Simulation summary

DFT (r2SCAN) run on rutile NbO2 (P42/mnm) finished: bulk modulus B0 = 259 GPa; vs experiment: NbO2 (tetragonal, I41/a): bulk modulus 234.55 GPa (298 K, isothermal, Hill average from single-crystal constants, ultrasonic pulse)
DFT-LDA run on ordered Mg₀.₇₅Zn₀.₂₅S (C2/m), ε_biax = +1.2% in the (010) plane finished: conduction-band effective mass = 0.31 m0